Calculated properties

At the r2SCAN+rVV10 level, Y₂SnAs [R3̄m] shows a reflectance at 450 nm of 40 %, a reflectance at 550 nm of 41 %, a reflectance at 633 nm of 39 % and a reflectance at 650 nm of 41 %.

According to r2SCAN+U, Ba₂BiNiO₆ [Fm3̄m] has a calculated total gap width in the non-metallic spin channel of 1.10 eV.